Simulation summary

With HSE06 hybrid DFT, we obtain for V_O defect in the interface region of a-Y₂O₃ on a-SiO₂ (within a-SiO₂, 4.3 Å beyond interface 1, first shell of 2 Si) (remark: one site in one model; a metastable level; this method missed its lab check; includes rebonding) a vertical transition level relative to the a-Y₂O₃ valence band maximum, q = +1 → 0 of 4.87 eV, an energy gained by relaxing the defect in charge state 0 from the geometry of charge state +1 of 4.37 eV and an offset ΔQ of the potential energy minima in the configuration coordinate diagram, +1/0 of 11.4 amu^½ Å.